Simulation summary

| crystal | system | functional | remark | result |
|---|---|---|---|---|
| methylated amorphous SiO2 (a model of SiOCH), with 2.8 Si-CH3 and 1.4 OH per nm², carrying the product of Ru(chd)(CO)3 → Ru(chd)(CO)2* + CO | reaction Ru(chd)(CO)2* + H2 → Ru(chd)(CO)2(H2) (which leaves the surface), 1.45 nm² cell, gas at 10 Pa | transition-state theory on r2SCAN+rVV10 | not checked against measurements; one patch of a glass that a learned potential made; the slab may have a lower form | log10 of the net rate per site in s⁻¹, ignoring competing reactions (150 °C) 0.8; log10 of the net rate per site in s⁻¹, ignoring competing reactions (250 °C) 1.6; log10 of the net rate per site in s⁻¹, ignoring competing reactions (350 °C) 2.1; log10 of the net rate per site in s⁻¹, ignoring competing reactions (450 °C) 2.5 |
| a-Si3N4 with 4.3 NH2/nm² and 4.3 NH/nm² | reaction [C4H10O3Si]H* + HfCp(NMe2)3 → [C4H10O3Si]Hf(C5H5)(NMe2)2* + HNMe2 (HfCp(NMe2)3 = (cyclopentadienyl)tris(dimethylamido)hafnium) at a full inhibitor layer of butyltrihydroxysilane (bound by Si(nBu)(OH)3 + NH2* → SiC4H11O3* + NH3; 3.4 per nm²), less one molecule per cell,, 1.16 nm² cell, gas at 10 Pa | transition-state theory on HSE06-D3(BJ)//r2SCAN+rVV10 | not checked against measurements; its edge-sharing tetrahedra may be unusually reactive; one patch of a glass that a learned potential made; the reference layer relaxed to a lower form; the slab has a lower form; with estimated vibrations | log10 of the net rate per site in s⁻¹, ignoring competing reactions (150 °C) 4.1; log10 of the net rate per site in s⁻¹, ignoring competing reactions (250 °C) 4.1; log10 of the net rate per site in s⁻¹, ignoring competing reactions (350 °C) 3.8 |
| amorphous HfO2 with 6.7 OH per nm² | reaction MoO2Cl2 → MoO2Cl* + Cl* at a full inhibitor layer of butanethiol (bound by BuSH + OH* → C4H9S* + H2O; 3.3 per nm²), less one molecule per cell,, 1.19 nm² cell, gas at 10 Pa | transition-state theory on optB88-vdW//r2SCAN+rVV10 | not checked against measurements; from a constrained structure, not a true saddle; in the adsorbed product the ligand only bridges to the surface; one patch of a glass that a learned potential made; the product can fall back, so it assumes a further step that takes 1 s; with estimated vibrations | log10 of the net rate per site in s⁻¹, ignoring competing reactions (250 °C) -2.6; log10 of the net rate per site in s⁻¹, ignoring competing reactions (400 °C) -5.1; log10 of the net rate per site in s⁻¹, ignoring competing reactions (550 °C) -6.6 |
| hydroxylated monoclinic ZrO2(-111), with 4.5 bridging OH per nm² | reaction [C5H7O2]* + Ru(tmm)(CO)3 → [C5H7O2]Ru(tmm)(CO)2* + CO (Ru(tmm)(CO)3 = tricarbonyl(trimethylenemethane)ruthenium) at a full inhibitor layer of acetylacetone (enol) (bound by Hacac + OH* → C5H7O2* + H2O; 3.0 per nm²), less one molecule per cell,, 1.33 nm² cell, gas at 10 Pa | transition-state theory on r2SCAN+rVV10 | not checked against measurements; from a constrained structure, not a true saddle; the reference layer relaxed to a lower form; with estimated vibrations | log10 of the net rate per site in s⁻¹, ignoring competing reactions (150 °C) -22.5; log10 of the net rate per site in s⁻¹, ignoring competing reactions (250 °C) -18.3; log10 of the net rate per site in s⁻¹, ignoring competing reactions (350 °C) -15.4 |
| TiN (100), bare | reaction [C4H9S]* + Ru(tmm)(CO)3 → [C4H9S]Ru(tmm)(CO)2* + CO (Ru(tmm)(CO)3 = tricarbonyl(trimethylenemethane)ruthenium) at a full inhibitor layer of butanethiol (bound by BuSH → C4H9S* + ½ H2; 5.6 per nm²), 1.78 nm² cell, gas at 10 Pa | transition-state theory on r2SCAN+rVV10 | not checked against measurements; from a constrained structure, not a true saddle; its electronic state is in doubt; the final products' energy is unknown; the reference layer relaxed to a lower form; with estimated vibrations | log10 of the net rate per site in s⁻¹, ignoring competing reactions (150 °C) -59.2; log10 of the net rate per site in s⁻¹, ignoring competing reactions (250 °C) -48.4; log10 of the net rate per site in s⁻¹, ignoring competing reactions (350 °C) -41.0 |
| clean Co(0001) | reaction Hf(NMe2)4 → C8H23HfN4* + H* (by C-H scission; Hf(NMe2)4 = tetrakis(dimethylamido)hafnium) at a full inhibitor layer of acetylacetone (enol) (bound by Hacac → C5H7O2* + ½ H2; 2.7 per nm²), 1.47 nm² cell, gas at 10 Pa | transition-state theory on rev-vdW-DF2//r2SCAN+rVV10 | not checked against measurements; a product has no bond to the surface, and might desorb; assumes that the H is carried off; from a constrained structure, not a true saddle; the inhibitors move aside, over an unknown barrier; with estimated vibrations | log10 of the net rate per site in s⁻¹, ignoring competing reactions (150 °C) -19.3; log10 of the net rate per site in s⁻¹, ignoring competing reactions (250 °C) -16.6; log10 of the net rate per site in s⁻¹, ignoring competing reactions (350 °C) -14.8 |
| clean Ru(0001) | reaction Ru(tmm)(CO)3 → Ru(tmm)(CO)2* + CO* (Ru(tmm)(CO)3 = tricarbonyl(trimethylenemethane)ruthenium) at a full inhibitor layer of butanal (bound by butanal → C4H7O* + ½ H2; 3.8 per nm²), less one molecule per cell,, 1.57 nm² cell, gas at 10 Pa | transition-state theory on optB88-vdW//r2SCAN+rVV10 | not checked against measurements; from a constrained structure, not a true saddle; the inhibitors move aside, over an unknown barrier; the top may be a constrained point on the way into the layer; with estimated vibrations | log10 of the net rate per site in s⁻¹, ignoring competing reactions (150 °C) -0.3; log10 of the net rate per site in s⁻¹, ignoring competing reactions (250 °C) -0.5; log10 of the net rate per site in s⁻¹, ignoring competing reactions (350 °C) -1.4 |
| clean W(110) | reaction Mo(CO)6 → Mo(CO)6* (between the inhibitors) at a full inhibitor layer of (dimethylamino)trimethylsilane (bound by SiMe3(NMe2) → SiC5H14N* + ½ H2; 2.0 per nm²), 1.48 nm² cell, gas at 10 Pa | transition-state theory on optB88-vdW//r2SCAN+rVV10 | not checked against measurements; from a constrained structure, not a true saddle; the inhibitors move aside, over an unknown barrier; the top may be a constrained point on the way into the layer; with estimated vibrations | log10 of the net rate per site in s⁻¹, ignoring competing reactions (150 °C) 2.0; log10 of the net rate per site in s⁻¹, ignoring competing reactions (250 °C) 1.2; log10 of the net rate per site in s⁻¹, ignoring competing reactions (350 °C) 0.7 |